crystal	symmetry	method	shear sound speed (polycrystalline) [km s⁻¹]	θD^el [K]
Fr6Rb2Cu5Ag3	Fmmm	PBEsol	1.030	101.7
Zr2VCo2Cu	C2/m	r²SCAN	2.996	409.6
Ta-W-Ni-Ga compound TaWNi12Ga2	I4/mmm	SevenNet-0 (machine-learned potential)	2.426	357.6
Co-Ni-Cu compound CoNi3Cu10	C2	MACE-MPA-0 (machine-learned potential)	2.524	371.5